Calculated properties

r2SCAN run on Ba₂Ir₂S₅ (space group P2/c) finished: total magnetic moment per atom = 0.00 μB/atom
r2SCAN run on Rh₃Te₈ (space group P2₁2₁2) finished: total magnetic moment per atom = 0.00 μB/atom
r²SCAN+rVV10 run on Nb₂MoO₆ (space group C2) (remark: the magnetic order is undecided) finished: total magnetic moment per atom = 0.15 μB/atom
r2SCAN run on Sr₂MnO₃ (space group Pca2₁) finished: total magnetic moment per atom = 0.00 μB/atom
r²SCAN+rVV10 run on Ge₂Bi₅ (space group P2/m) finished: total magnetic moment per atom = 0.00 μB/atom
r2SCAN run on yttrium(III) phosphate (space group P4̄m2) finished: total magnetic moment per atom = 0.00 μB/atom
r2SCAN run on In₂AlO₄ (space group C2/m) finished: total magnetic moment per atom = 0.00 μB/atom
r2SCAN run on Ti2Co3RhIn2 (space group P-4m2) finished: total magnetic moment per atom = 0.00 μB/atom